Calculated properties

We ran PET-MAD (a learned potential) on Si hopping along Si⁰-Si²⁺-O at a Si(111)/SiO2 interface, model A (entry 28: Si-Si 2.46 Å, Si-O-Si 136°) at -2.0% strain and found that its formation energy relative to the atom in crystalline Si is 2.53 eV and its energy change in the hop is 0.741 eV.